Simulation summary

At the PET-OMat-S (machine-learned potential) level, BaMg5Pt2 (space group Immm) shows a G_Hill of 20.16 GPa, a Young's modulus (Voigt–Reuss–Hill average) of 52.15 GPa, a ν (Hill average) of 0.293, an aggregate compressional wave velocity V_P of 3.504 km s⁻¹, an isotropic aggregate V_S of 1.895 km s⁻¹ and a Θ_D (elastic) of 218.3 K.
According to PET-MAD-S 1.6 (machine-learned potential), Ca8Zn6CdIn (space group Cmmm) has a G_Hill of 23.49 GPa, a Young's modulus (Voigt–Reuss–Hill average) of 57.87 GPa, a maximum zone-centre phonon frequency ω_max of the modelled cell of 205.6 cm⁻¹, a ν (Hill average) of 0.232, an aggregate compressional wave velocity V_P of 4.186 km s⁻¹ and an isotropic aggregate V_S of 2.474 km s⁻¹.
At the r2SCAN meta-GGA level, Cs3Bi3S3Te2Se (space group Cm) shows a G_Hill of 17.30 GPa, a Young's modulus (Voigt–Reuss–Hill average) of 43.87 GPa, a mixing energy relative to CsBiSTe and CsBiSSe in the R3m structure of 5.915 meV per atom, a ν (Hill average) of 0.268, an aggregate compressional wave velocity V_P of 3.069 km s⁻¹ and an isotropic aggregate V_S of 1.728 km s⁻¹.
At the PET-MAD-S 1.6 (machine-learned potential) level, SrGeSe3 (space group C2/m) shows a G_Hill of 15.17 GPa, a Young's modulus (Voigt–Reuss–Hill average) of 39.07 GPa, a ν (Hill average) of 0.287, an aggregate compressional wave velocity V_P of 3.298 km s⁻¹, an isotropic aggregate V_S of 1.801 km s⁻¹ and a Θ_D (elastic) of 196.5 K.